DFT results

Within r2SCAN+rVV10, wurtzite Zn0.67Mg0.33O with Sn on 4.17% of the cation sites and compensating vacancies on 4.17% of the cation sites (stress-free, one quasi-random Zn28Mg16Sn2O48 cell, single domain) (remark: not checked against measurements) is found to have an elastic constant C11 of 185 GPa, an elastic constant C12 of 115 GPa, an elastic constant C13 of 97 GPa, an elastic constant C33 of 113 GPa and an elastic constant C44 of 46 GPa.
Within HSE06-D3(BJ)//r2SCAN+rVV10, the reaction Mg(C5H5)2(g) + H* → MgC5H5* + C5H6(g) (exchange with a surface group; the molecule's C atom bonds to the surface group's H atom, and the rest of the molecule stays on the surface) at a surface N atom on H-covered Al0.25Ga0.75N(000-1) (H on three top atoms in four, 1.04 nm² cell) (remark: not checked against measurements; crowded by its periodic images; one random arrangement of the alloy) is found to have an activation barrier (from an intermediate) of 1.53 eV, a transition-state energy (relative to the separated reactants) of 0.20 eV and a reverse barrier (from an intermediate) of 0.73 eV.
An O atom (bonded to 2 In and 1 Ga; 2.92 Å from the defect) at an O vacancy holding one H (charge -1; as H on metal; the missing O was bonded to 3 In and 1 Zn; nearest metals In at 1.7 Å, In at 2.1 Å, In at 2.5 Å, In at 2.7 Å and Zn at 3.7 Å) in amorphous In-Ga-Zn oxide (In:Ga:Zn = 3:1:2) was studied in LAK on r2SCAN geometries (remark: such values missed their lab check; a learned potential made the glass; it may ionize in a larger cell; metals trap two of the electrons, and in HSE06 such forms are almost never as stable as charge +1), where its quadrupole coupling C_Q of ¹⁷O equals 4.72 MHz.
Within r2SCAN+rVV10, a shorted capacitor of polar (Pca21) Hf0.5Zr0.5O2 (001) between Ti-ended TiN(111) electrodes (8 cation planes thick, ordered alloy, rock-salt TiN strained to fit the film, abrupt single-domain model, polarization counted from cubic fluorite, with 1 O added for each outermost cation at its top interface, polarized toward the top interface, at the interface that the polarization points away from) (remark: not checked against measurements) is found to have an areal density of contacts from the film's Hf to the electrode's Ti of 12.6 per nm², a shortest length of contacts from the film's Hf to the electrode's Ti of 2.92 Å and a mean length of contacts from the film's Hf to the electrode's Ti of 3.39 Å.
The Zn interstitial in red copper oxide (Cu2O) (Pn-3m, no. 224) (best-case growth conditions for incorporation, μ_Zn = -1.71 eV with the elemental standard state as zero) was studied in r2SCAN with HSE06 band edges (remark: a lower state may be missing; not checked against measurements), where its formation energy with Fermi level at valence band top (charge +1) equals 2.65 eV, its formation energy with Fermi level at valence band top (charge 0) equals 3.69 eV and its formation energy with Fermi level in mid gap equals 3.67 eV.
the (111) surface of cubic bixbyite Y2O3, initially clean, following adsorption of 1.5 HCl nm⁻² (surface area of 1.94 nm² per cell) was studied in RPBE//r2SCAN+rVV10, where its shift of the vacuum level from the unmodified surface (against the potential deep in the slab) equals 0.23 eV.
Within HSE06+rVV10 on r2SCAN+rVV10 geometries, Ta adatom on free-standing 1H-MoS2 monolayer with a θ = 21.8° 5-7 tilt GB featuring Mo-Mo bonds (remark: the same calculation in r2SCAN+rVV10 missed its lab check) is found to have a binding energy (at its deepest site, against the free atom, positive if bound) of 8.37 eV, an energy relative to the free atom (at the transition state for passing through) of -7.13 eV, an energy relative to an adatom on the pristine sheet (at its deepest site) of -5.44 eV and an energy relative to an adatom on the pristine sheet (at the transition state for passing through) of -4.20 eV.
SrAu5 (P6/mmm) (averaged over orientations, single crystal with fully diffuse surfaces) was studied in PBEsol + a Boltzmann size-effect model (remark: not checked against measurements; its bulk resistivity comes from a calculation that missed its lab check), where its square-wire resistivity at 295 K (5 nm wide) equals 48.2 μΩ cm, its square-wire resistivity at 295 K (10 nm wide) equals 31.2 μΩ cm, its square-wire resistivity at 295 K (20 nm wide) equals 22.6 μΩ cm and its square-wire resistivity at 295 K (50 nm wide) equals 17.5 μΩ cm.
the reaction MoOF4(g) + 2 Al(CH3)3(g) → Mo(s) + 2 Al(CH3)F2(g) + CO(g) + 3 CH4(g) was studied in ωB97M(2) with measured sublimation enthalpies (remark: the same calculation in ωB97M-V missed its lab check), where its reaction enthalpy at 298 K equals -5.51 eV.
Within scalar-relativistic Hartree-Fock, the Mn–Br pair (neutral atoms, isolated) (lowest state found, referenced to the free atoms) (remark: not checked against measurements) is found to have an interaction energy (0.6 Å apart) of 814.9 eV, an interaction energy (0.7 Å apart) of 491.2 eV, an interaction energy (0.8 Å apart) of 301.5 eV, an interaction energy (0.9 Å apart) of 187.5 eV, an interaction energy (1 Å apart) of 119.7 eV and an interaction energy (1.1 Å apart) of 77.97 eV.
the gas-phase reaction RuOF3 → RuF3 + O was studied in r2SCAN+rVV10//PBE0-D3(BJ) (remark: not checked against measurements), where its reaction enthalpy at 298 K equals 439.3 kJ/mol.
A Zr dopant on a Hf site in baddeleyite-type hafnium(IV) oxide (total magnetic moment 0 μB for q = 0 and 1 μB for q = -1) was studied in DD-r2SCAN, where its mass-weighted displacement ΔQ between the charge states (0/-1) equals 1.79 amu^½ Å and its largest displacement of an atom between the charge states (0/-1) equals 0.18 Å.